Computed values

With r²SCAN+rVV10, we obtain for the reaction La(NH2)* + 2 F* → La vacancy + LaF2(NH2)(g) at a top La atom (originally bonded to 9 F) on LaF3(0001) (1.33 nm² cell) (remark: not checked against measurements) a desorption energy of the volatile etch product of 6.34 eV.
Calculations on B on Si's site next to Mg on Si's site in 4H-SiC (space group P63mc) (4H polytype, charge +1, spin 1, on the quasi-cubic site of Si and the quasi-cubic site of Si, about C1 symmetry, nucleus: C with 3 Si at 1.85 to 1.87 Å and 1 Mg at 2.15 Å, with the most spin) with hybrid DFT (HSE06) yield a ¹³C isotropic hyperfine parameter a_iso of 21.2 MHz, a ¹³C anisotropic hyperfine parameter b (A∥ = a + 2b) of 22.9 MHz, a net spin within the atom's Voronoi cell of 0.487 electrons, a PAW-sphere s spin population of the atom of 0.015 electrons and an integrated p spin density inside the atomic PAW sphere of 0.262 electrons.
Calculations on Sc on Mg's site next to Ti on Mg's site in MgO (space group Fm-3m) (charge 0, spin 3/2, about C2v symmetry, nucleus: Sc with 6 O at 2.12 to 2.22 Å, part of the defect, 2.71 Å from the atom with the most spin) with r²SCAN on HSE06 geometries (remark: not checked against measurements) yield a ⁴⁵Sc quadrupolar coupling constant CQ of -0.10 MHz.
With r²SCAN on HSE06 geometries, we obtain for the La_Hf defect in polar orthorhombic HfO₂ (space group Pca2₁) (q = +2, S = 3/2, approximately C1 symmetry) (remark: a lower, rearranged state exists; the ground state is unsure; the defect's images may have set the spin's place; the electron may be partly the host's own) a N↑ − N↓ summed over all Hf atoms of -0.09 electrons, a N↑ − N↓ summed over all La atoms of 0.05 electrons and a N↑ − N↓ summed over all O atoms of 3.05 electrons.
With harmonic transition-state theory on r²SCAN+rVV10//rev-vdW-DF2, we obtain for the reaction Ti(CH3)Cl3* → TiCl3* + CH3* on Al-terminated γ-TiAl(110) precovered with 8.8 Cl per nm² (lateral cell area: 1.37 nm²) (remark: the same calculation in rev-vdW-DF2 missed its lab check on clean surfaces' barriers; the layer has a lower arrangement that the search missed; the surface itself rearranges; counts from the reactant's rearranged layer; the top may be too high, as its layer is in a higher form than the reactant's; the search may have missed a lower arrangement of the layer; may include a further rebuilding of the surface; the layer is metastable; no saddle, and the path may rise further; the slab's lower magnetic state isn't used; may be too fast, as any rise to the separated fragments isn't counted) a log10 of the reactive sticking probability at 300 °C, assuming no blocking by the layer of -18.1.
With HSE06 on r²SCAN geometries, we obtain for a Ga atom (bonded to 5 O; 3.74 Å from the defect) at an O vacancy (charge 0; the missing O was bonded to 3 In and 1 Ga; nearest metals Ga at 1.8 Å, In at 2.0 Å, In at 2.0 Å, In at 2.8 Å and In at 3.6 Å) in amorphous indium-gallium oxide (1:2 In:Ga) (remark: such values missed their lab check; a learned potential made the glass) a C_Q(⁷¹Ga) of 19.4 MHz.
With LAK on r²SCAN geometries, we obtain for an O atom (bonded to 1 In and 2 Zn; 3.70 Å from the defect) at an O vacancy holding one H (charge -1; as H on metal; the missing O was bonded to 2 In and 2 Zn; nearest metals Zn at 1.9 Å, In at 1.9 Å, Zn at 2.4 Å, In at 2.6 Å and Zn at 3.0 Å) in amorphous indium-zinc oxide (1:2 In:Zn) (remark: such values missed their lab check; a learned potential made the glass; it may ionize in a larger cell; metals trap two of the electrons, and in HSE06 such forms are almost never as stable as charge +1) a ¹⁷O quadrupole coupling constant (C_Q) of -2.24 MHz.
Calculations on a free-standing 0.7 nm thick (0001) film of Ti (space group P63/mmc) (3 atomic layers) with PBEsol on rescaled r²SCAN geometries (remark: functionals differ widely on its moments) yield a DOS at EF of 1.59 states/(eV atom).
With HSE06 ΔSCF on r²SCAN+rVV10 geometries, we obtain for an In atom (bonded to 2 C and Cl, and to O of the surface) of intact adsorbed InMe2Cl on α-cristobalite SiO₂(101) slab with single (Q3) silanols at a coverage of 4.9 nm⁻² (surface coverage 0.61 nm⁻²) (remark: its lab check passed, but had no case like this; its calibration, in a metal, may not carry over) an In 3d5/2 BE (vs. E_vac of the adsorbate-free surface, one-point calibration to experiment) of 450.65 eV.
With rev-vdW-DF2, we obtain for the sublimation 1/2 Al2(hmds)2(Me)2(NH2)2(s) → AlC7H23N2Si2(g) (molecular solid, P21/c, 2 f.u. per primitive cell, assumed isostructural with the gallium analogue) (remark: this method missed its lab check on differences between like compounds; this functional's sublimation energies depend on the pseudopotentials) an electronic sublimation energy (no vibrational corrections) of 188.5 kJ/mol and a ΔH_subl at T = 298 K of 180.8 kJ/mol.
With optB88-vdW//rev-vdW-DF2, we obtain for the dissociation of adsorbed Si₂Cl₆ into adsorbed SiCl₂SiCl₃ and Cl on the Ni-covered, Si-terminated NiSi₂(111) surface (15.6 Ni nm⁻²) (lateral cell area: 1.15 nm²) (remark: the same calculation in rev-vdW-DF2 missed its lab check on clean surfaces' barriers; the saddle is mainly another motion than the bond's breaking; it binds differently on the clean surface) a transition-state destabilisation relative to the clean surface, both energies referenced to the gas (positive = less stable) of -0.88 eV.
Calculations on the Ir_Ti defect in hexagonal Ti₂AlC (space group P6₃/mmc) with RPBE on r²SCAN geometries (remark: not checked against measurements) yield a heat of solution of iridium (references: bulk Ir and bulk Ti) of 1.17 eV.
With DFT (r2SCAN), we obtain for an O atom (bonded to 3 In and 1 Ga; 3.71 Å from the defect) at interstitial H (charge +1; as a hydroxyl; nearest metals Ga at 2.3 Å, Zn at 2.5 Å, In at 2.6 Å, Ga at 3.0 Å and In at 3.2 Å) in amorphous InGaZnO_x (In/Ga/Zn molar ratio 2/3/1) (remark: not checked against measurements; a learned potential made the glass; without the cell's charged background, about 0.2 eV higher per unit of positive charge; with the core hole its sign may differ) an initial-state O 1s core-level binding energy shift relative to the O average in the defect-free film of 0.33 eV and an O 1s binding energy shift in the initial-state approximation, relative to the same atom without the defect of 0.04 eV.
Calculations on silicon dangling bond with two Si neighbors and one O neighbor, near the interface between Si(001) and HfO₂ (0.4 Å into the Si from interface 1, the upper (001) face of Si against HfO2, total charge 0, reaction: Si-H + NH3 → Si-NH2 + H2) with HISS + transition-state theory with a kT/h prefactor (remark: one path at one site in one model; the products have a lower arrangement; not checked against measurements) yield a decadic logarithm of the ZPVE-corrected rate constant of the reverse reaction in s⁻¹ at 125 °C of -9.4 and a decadic logarithm of the ZPVE-corrected rate constant of the reverse reaction in s⁻¹ at 400 °C of -0.1.
Calculations on the Pt_Ti defect in rutile TiO₂ (space group P4₂/mnm) (charge -1, spin 1/2, about D2h symmetry, nucleus: Ti with 6 O at 1.88 to 1.99 Å, 3.58 Å from the atom with the most spin, mean of 4 alike) with r²SCAN on HSE06 geometries yield a net spin within the atom's Voronoi cell of 0.090 electrons.
With r²SCAN+rVV10, we obtain for a Hf atom (in C11H25HfN3; bonded to 3 N and 5 C, and to O of the surface) of reacted HfCp(NMe2)3 (turned into C11H25HfN3 (with H2 from the slab, on O)) on hydroxyl-covered β-Ga₂O₃(010) slab with 5.8 terminal and 5.8 bridging OH per nm² of surface (surface coverage 0.73 nm⁻²) (remark: other products may be lower) a shortest Hf–N bond of 2.08 Å, a maximum Hf–N bond length of 2.43 Å, a shortest Hf–C bond of 2.47 Å, a maximum Hf–C bond length of 2.54 Å, a r(Hf_ads–O_surf) of 1.94 Å and a height h above the top non-H atom of the adsorbate-free slab of 1.7 Å.
With RPBE, we obtain for cubic CoAl (space group Pm-3m) (fully relaxed (110)[001] shear deformation) (remark: not checked against measurements) a γ_eng at τ_peak of 28 %.
With RPBE//r²SCAN+rVV10, we obtain for the reaction O(surface) + H2S(g) → S(surface) + H2O(g) on initially bare rutile GeO2(110), after replacing 0.9 O per nm² by S (A = 1.07 nm² per surface cell) (remark: not checked against measurements; sensitive to the slab's thickness) a mean ΔE_rxn from zero up to this coverage of 0.12 eV.
With optB86b-vdW on r²SCAN geometries, we obtain for interstitial Pt in MoC (space group P-6m2) (remark: not checked against measurements; it pushes an atom of C off its site) a heat of solution of Pt from bulk platinum of 9.70 eV.
Calculations on the aqueous equilibrium [Hg(C3H4N2)(H2O)5]²⁺ ⇌ [Hg(C3H4N2)(OH)(H2O)]⁺ + 3 H2O + H⁺ (ligand, in any protonation state: imidazole) with r²SCAN-D4/SMD//B3LYP-D4 with no outer waters and a literature proton hydration energy (remark: the same calculation in ωB97M-V/SMD missed its lab check; the method's mean absolute error on like measurements is 4.0 log units) yield an acid dissociation exponent at 25 °C of -4.8.
With r²SCAN+rVV10//rev-vdW-DF2, we obtain for Ru(acac)3 adsorbed on Al-terminated RuAl(100) precovered with 22.3 Ru per nm² (1.61 nm² cell, acac: acetylacetonate) (remark: the same calculation in rev-vdW-DF2 missed its lab check on clean surfaces; the search may have missed a lower arrangement of the layer) an adsorption energy E_ads (negative = bound) of -7.58 eV.
With r²SCAN on HSE06 geometries, we obtain for the Sn_La defect in A-type La₂O₃ (charge 0, spin 1/2, about C3v symmetry, nucleus: O with 1 Sn at 2.09 Å and 3 La at 2.46 to 2.56 Å, 2.09 Å from the atom with the most spin, mean of 3 alike) (remark: this charge is never the stable one) a ¹⁷O quadrupole coupling constant of -3.88 MHz and a net spin within the atom's Voronoi cell of 0.118 electrons.
With DD-PBE0 on HSE06 geometries, we obtain for the Li_Ga-O_N complex in alpha-GaN (charge 0, spin 1/2, about Cs symmetry, nucleus: Li with 2 N at 1.94 Å and 1 O at 2.01 Å, part of the defect, 2.43 Å from the atom with the most spin) an isotropic hyperfine constant a(⁷Li) of -6.74 MHz, an anisotropic ⁷Li hyperfine constant b (A∥ = a + 2b) of 2.40 MHz, a nuclear quadrupole coupling constant of lithium-7 of -0.34 MHz and a net spin within the atom's Voronoi cell of 0.021 electrons.
Calculations on an O atom (bonded to 2 In and 1 Ga; 3.37 Å from the defect) at an O vacancy holding one H (charge +1; as H on metal; the missing O was bonded to 2 In and 2 Ga; nearest metals Ga at 2.0 Å, In at 2.0 Å, In at 2.2 Å, Ga at 2.5 Å and Ga at 3.7 Å) in amorphous indium-gallium oxide (2:1 In:Ga) with DFT (r2SCAN) (remark: not checked against measurements; a learned potential made the glass; without the cell's charged background, about 0.2 eV higher per unit of positive charge; with the core hole its sign may differ) yield an initial-state O 1s core-level binding energy shift relative to the O average in the defect-free film of -0.25 eV and an O 1s binding energy shift in the initial-state approximation, relative to the same atom without the defect of 0.00 eV.
Calculations on an In atom (neighbours O at 2.13, 2.13, 2.13, 2.14, 2.25 and 2.35 Å; nearest metal Ga at 3.15 Å; 4.86 Å from the defect) at an O vacancy holding one H (charge 0; as H on metal; the missing O was bonded to 1 In and 2 Ga; nearest metals Ga at 1.7 Å, In at 1.9 Å, Ga at 2.3 Å, Ga at 3.3 Å and In at 3.4 Å) in amorphous indium-gallium oxide (1:5 In:Ga) with HSE06 on r²SCAN geometries (remark: not checked against measurements; a learned potential made the glass; this method's Ga and In couplings were 30 to 70% too small in two measured radicals; the isotropic part lacks core polarization; this form is never the stable one in HSE06) yield an a_iso(¹¹⁵In) of 95.0 MHz, a ¹¹⁵In A-tensor principal value (smallest by absolute value) of 92.0 MHz, a principal value of A(¹¹⁵In) with the second-largest magnitude of 92.0 MHz and a strongest principal hyperfine coupling to the indium-115 nucleus of 101 MHz.
Calculations on an F atom (bonded to 3 Mo of the surface; one of 4 alike) of reacted SF4 (split into S (on Mo) and 4 × F (on Mo)) on bare (110)-oriented molybdenum surface (surface coverage 0.89 nm⁻²) with r²SCAN+rVV10 (remark: other products may be lower) yield a min. F-Mo bond length (to surface) of 2.11 Å, a d_max(F–Mo) to the surface of 2.33 Å and a height h above the top non-H atom of the adsorbate-free slab of 1.5 Å.
Calculations on the Ca_Y defect in orthorhombic YF₃ with DD-RSH-CAM (remark: a lower state may be missing; a further charge may be stable; this method missed its lab check) yield a max. stable charge state q of 1 e and a lowest stable charge state q of -1 e.
Calculations on an In atom (bonded to 5 O; 3.47 Å from the defect) at an O vacancy holding two H (charge 0; as two H on metals; the missing O was bonded to 3 In; nearest metals In at 1.8 Å, In at 2.3 Å, In at 2.4 Å, In at 3.1 Å and In at 3.3 Å) in amorphous indium-zinc oxide (5:1 In:Zn) with DFT (r2SCAN) (remark: such values missed their lab check, which had only other elements; a learned potential made the glass) yield a ¹¹⁵In nuclear quadrupole coupling constant (C_Q) of -132 MHz and an EFG asymmetry parameter η of 0.63.
With DFT (r2SCAN), we obtain for an O atom (bonded to 1 In and 3 Zn at 1.95 to 2.28 Å) (the higher in coupling of 2 such) in amorphous indium-zinc oxide (1:3 In:Zn) (non-defective cell, melt-quench realization 5) (remark: such values missed their lab check; a learned potential made the glass) a ¹⁷O quadrupole coupling constant (C_Q) of 3.04 MHz and an EFG asymmetry parameter η of 0.53.
Calculations on a Ga atom (bonded to 4 O at 1.81 to 1.87 Å) (the lower in coupling of 2 such) in amorphous InGaZnO_x (In/Ga/Zn molar ratio 3/2/1) (non-defective cell, melt-quench realization 5) with DFT (r2SCAN) (remark: such values missed their lab check; a learned potential made the glass) yield a C_Q(⁷¹Ga) of 6.7 MHz and an EFG asymmetry parameter η of 0.79.
With LAK on r²SCAN geometries, we obtain for an O atom (bonded to 2 Ga and 1 Zn; 3.56 Å from the defect) at interstitial H (charge -1; as a hydroxyl; nearest metals Ga at 2.4 Å, Zn at 2.4 Å, Zn at 2.5 Å, Ga at 3.0 Å and Ga at 3.4 Å) in amorphous Ga-Zn oxide (Ga:Zn = 2:1) (remark: such values missed their lab check; a learned potential made the glass; metals trap two of the electrons; includes a lasting rearrangement of the glass) a ¹⁷O quadrupole coupling constant (C_Q) of 3.62 MHz.
Calculations on an O atom (bonded to 3 Hf at 2.03 to 2.17 Å; 5.2 Å from the defect's centre; 1.1 Å into the amorphous HfO2 from the SiO2/HfO2 interface nearest the channel's upper face) at an O vacancy (charge 0; 0.1 Å into the amorphous SiO2 from the SiO2/HfO2 interface nearest the channel's upper face) in a stack of Si(001)/SiO₂/HfO₂ stack with hybrid DFT (HSE06) (remark: one small model of the interface) yield a q_O (IAO, ground state) of -0.78 e.